At the rev-vdW-DF2//r²SCAN+rVV10 level, bis(ethylcyclopentadienyl)ruthenium adsorbed on a full inhibitor layer of trimethoxy(phenyl)silane (bound by SiPh(OMe)3 + H* → SiC8H11O2* + CH4O; 2.1 per nm²), less one molecule per cell, on a-SiO₂ with an OH site density of 4.1 sites/nm² (1.45 nm² cell) (remark: not checked against measurements; one patch of a glass that a learned potential made; the reference layer relaxed to a lower form; the slab has a lower form) shows an adsorption energy of the intact molecule, negative when bound of -0.87 eV.
At the rev-vdW-DF2//r²SCAN+rVV10 level, tricarbonyl(trimethylenemethane)ruthenium adsorbed on a full inhibitor layer of (dimethylamino)trimethylsilane (bound by SiMe3(NMe2) → SiC5H14N* + ½ H2; 1.9 per nm²) on pristine Ru(0001) (1.57 nm² cell) (remark: not checked against measurements; it binds more strongly between the inhibitors) shows an adsorption energy of the intact molecule, negative when bound of 0.05 eV.
At the rev-vdW-DF2//r²SCAN+rVV10 level, MoO2Cl2 adsorbed on a full inhibitor layer of pivalic acid (bound by tBuCOOH + NH2* → C5H9O2* + NH3; 3.4 per nm²), less one molecule per cell, on a-Si₃N₄ slab terminated by NH₂ (4.3 nm⁻²) and NH (4.3 nm⁻²) (1.16 nm² cell) (remark: not checked against measurements; one patch of a glass that a learned potential made; the slab has a lower form) shows an adsorption energy of the intact molecule, negative when bound of -0.83 eV.
At the optB88-vdW//r²SCAN+rVV10 level, tricarbonyl(trimethylenemethane)ruthenium adsorbed on a full inhibitor layer of ethanol (bound by EtOH → C2H5O* + ½ H2; 4.7 per nm²) on pristine Cu(111) (1.48 nm² cell) (remark: not checked against measurements) shows an adsorption energy of the intact molecule, negative when bound of -0.49 eV.
According to r²SCAN+rVV10, MoCl5 adsorbed on a full inhibitor layer of trimethylamine (bound by NMe3 → C3H8N* + ½ H2; 3.4 per nm²) on pristine W(110) (1.48 nm² cell) (remark: not checked against measurements) has an adsorption energy of the intact molecule, negative when bound of -3.75 eV.
According to r²SCAN+rVV10, H2 adsorbed on TiN(111) capped with a complete F layer in place of the next N layer (0.93 nm² cell) (remark: not checked against measurements) has an adsorption energy of the intact molecule, negative when bound of -0.04 eV.
At the r²SCAN+rVV10 level, MoO2Cl2 adsorbed on a full inhibitor layer of pyrrole (bound by pyrrole + OH* → C4H4N* + H2O; 2.7 per nm²) on a-Al₂O₃ with an OH site density of 7.2 sites/nm² (1.11 nm² cell) (remark: not checked against measurements; one patch of a glass that a learned potential made; the slab has a lower form) shows an adsorption energy of the intact molecule, negative when bound of -1.06 eV.
According to ωB97M-V//r²SCAN+rVV10, MoO2Cl2 adsorbed on a full inhibitor layer of trimethoxy(propyl)silane (bound by Si(nPr)(OMe)3 + H* → SiC5H13O2* + CH4O; 2.5 per nm²), less one molecule per cell, on a-HfO₂ with an OH site density of 6.7 sites/nm² (1.19 nm² cell) (remark: not checked against measurements; includes a rearrangement of the surface; one patch of a glass that a learned potential made) has an adsorption energy of the intact molecule, negative when bound of -1.52 eV.